Simulation summary

crystal	case	method	remark	me* [mₑ]
CdCl2-type NiCl2	biaxial ε∥ = -3%, (0001) plane	LDA (VWN)+U	doubtful	1.72